Simulation summary

suspended 3-cation-layer-thick TiO2 membrane cut parallel to the (100) plane of anatase (I41/amd), no adsorbates | one-shot HSE06 on r2SCAN+rVV10 orbitals and geometries (remark: not checked against measurements; these methods wrongly put other TiO2 phases below rutile) | energy of the crystal that it was cut from relative to the bulk rutile (P42/mnm) phase -90.5 meV per cation